DFT results

According to one-shot HSE06 on r2SCAN+rVV10 orbitals and geometries, a free-standing (101) film of 6 cation layers cut from tetragonal (P42/nmc) HfO2 (indexed on a 3.6 × 3.6 × 5.2 Å cell, bare, doped with 1 Ta for Hf and 1 N for O per 45 Å² cell, dopants in the middle layers) (remark: not checked against measurements; the doped film is only metastable) has a solution energy (taking up monoclinic TaON and giving off monoclinic HfO2) of 0.663 eV per Ta.